DFT results

Calculations on MnFe3Te4 (space group P-43m) with WC (remark: not the ground state) yield a density of states within about 0.4 eV of the Fermi energy of 1.173 states/eV per atom, a spin polarisation near the Fermi level of -33.94 % and a highest spin moment of any atom of 2.299 Bohr magnetons.
Calculations on neutral Ti_Sn in Ti6PdSn (space group Pm-3) (32-atom cell, from the pure elements) with DFT-PBEsol yield a formation energy of 1.74 eV.
With DFT (LDA), we obtain for calcite-type TiBO3 a density of states within about 0.4 eV of the Fermi energy of 0.562 states/eV per atom, a spin polarisation near the Fermi level of 89.65 % and a highest spin moment of any atom of 0.920 Bohr magnetons.
Calculations on Se_Br (site 3 of 5) in Li4CuBr5 (space group R3m) (1 in 15) with BLYP (remark: doubtful: it includes the strain energy of another functional's geometry) yield a substitution energy E_sub of 0.90 eV.